Simulation summary

A Si$_{Hf}$-Sc$_{Hf}$ pair in baddeleyite-type hafnia (charge -2, spin 1/2, about C1 symmetry, nucleus: Hf with 7 O at 2.03 to 2.25 Å, 3.44 Å from the atom with the most spin) was studied in hybrid DFT (HSE06) (remark: the isotropic part lacks core polarization), where its smallest-magnitude principal value of the ¹⁷⁷Hf hyperfine tensor equals 13.3 MHz, its principal component of A(¹⁷⁷Hf) with the second-largest magnitude equals 13.7 MHz and its ¹⁷⁷Hf A-tensor eigenvalue of largest magnitude equals 16.4 MHz.
Zr_Zn-doped Zn$_2$SnO$_4$ (P$_{4122}$) at 3.12% Zn-site occupancy, 7.7×10²⁰ cm⁻³ (neutral dopants periodically arranged on sites of symmetry 2 with 6-fold oxygen coordination, undoped lattice constants from r2SCAN, SOC omitted) was studied in LAK on r²SCAN geometries (remark: not checked against measurements; another form is close in energy, and other methods may prefer it), where its number of free electrons donated by each dopant atom equals 2.
The band of the O-H stretch of weakly hydrogen-bonded OH bonded to Si (the higher in wavenumber of 2 such; 2 modes per cell) at the reacting site before the step O-H* + Hf(NEt2)4 → O-Hf(NEt2)3* + HNEt2 on α-cristobalite SiO$_2$(101) surface with 4.9 single silanol groups per nm² (1.6 nm² supercell) was studied in DFT (PBEsol), where its average length of the stretching bonds equals 0.979 angstrom.
An O$_{i}$-Hf$_{Al}$ pair in corundum (aluminum oxide) (charge 0, spin 1/2, about C1 symmetry, nucleus: Hf with 7 O at 2.00 to 2.21 Å, part of the defect, 3.8 Å from the atom with the most spin) was studied in hybrid DFT (HSE06) (remark: this charge is never the stable one; the isotropic part lacks core polarization), where its smallest-magnitude principal value of the ¹⁷⁷Hf hyperfine tensor equals 18.3 MHz, its principal component of A(¹⁷⁷Hf) with the second-largest magnitude equals 19.4 MHz and its ¹⁷⁷Hf A-tensor eigenvalue of largest magnitude equals 30.8 MHz.